Task: estimate the an optimally tuned hybrid with spin-orbit coupling result for Rb3Nb2AsSe11 in Cc (on the r2SCAN+rVV10 structure).
Answer: theoretical lowest direct bandgap 2.31 eV